Simulation summary

## La1 Mn2 Si2 Y1 (space group #99)
r²SCAN results
total magnetic moment per atom: 0.00 μB per atom

## Cr1 Ir1 Se4 (space group #14)
r²SCAN results
average net Bader charge per Cr atom: 1.18 e
average net Bader charge per Ir atom: 0.28 e
average net Bader charge per Se atom: -0.36 e